| Formula | Symmetry | Functional | Result |
|---|---|---|---|
| UAlLaO$_{6}$ | P-31c, trigonal | DFT-r2SCAN | energy above hull 79 meV/atom; cohesive energy 6.75 eV/atom; density 6.60 g/cm³; formation energy with spin-orbit coupling -3.443 eV/atom |
| CuNi$_{2}$Ti | Pmmn, orthorhombic | DFT-r2SCAN | nearest neighbours (Ni–Cu) 2.48 Å; nearest neighbours (Ti–Ni) 2.52 Å |